Q: What does rev-vdW-DF2 give for the surface step H<sub>2</sub>O* + F* → HF* + OH* on the Al/Cu-terminated (101) surface of θ-CuAl<sub>2</sub>?
A: The O-H separation at the saddle point for the dissociating bond is 2.50 Å, the length of the forming H-F bond in the transition state is 0.94 Å, the magnitude of the imaginary frequency at the transition state in the rigid-slab approximation is 316 cm⁻¹, the net Bader charge of the adsorbate at the transition state is -0.87 e and the ZPE difference between transition state and initial state is -0.06 eV.

Task: estimate the rev-vdW-DF2 result for the bond-breaking step HCOOH* → HCOO* + hydrogen adatom on molybdenum (110) with a preadsorbed CO density of 7.1 nm⁻² (1.12 nm² cell) (remark: the layer rearranges into a higher form than its reference, and a lower one may exist).
Answer: O-H separation at the saddle point for the dissociating bond 1.29 Å, magnitude of the imaginary frequency at the transition state in the rigid-slab approximation 1360 cm⁻¹, net Bader charge of the adsorbate at the transition state -1.01 e and ZPE difference between transition state and initial state -0.18 eV

Q: What does rev-vdW-DF2 give for the surface dissociation step RuO<sub>3</sub>(OH)* + * → RuO<sub>4</sub>* + H* on Al/Ru-terminated RuAl(110)?
A: The O-H separation at the saddle point for the dissociating bond is 1.32 Å, the magnitude of the imaginary frequency at the transition state in the rigid-slab approximation is 1391 cm⁻¹, the net Bader charge of the adsorbate at the transition state is -4.54 e and the ZPE difference between transition state and initial state is -0.20 eV.

Q: What does rev-vdW-DF2 give for bond cleavage in H<sub>2</sub>O* to yield OH* and H* on Ru(0001) with an acetylacetonate adlayer of 2.5 ligands nm⁻² (1.59 nm² cell, acac: acetylacetonate)?
A: The O-H separation at the saddle point for the dissociating bond is 1.46 Å, the magnitude of the imaginary frequency at the transition state in the rigid-slab approximation is 1110 cm⁻¹, the net Bader charge of the adsorbate at the transition state is -0.34 e and the ZPE difference between transition state and initial state is -0.23 eV.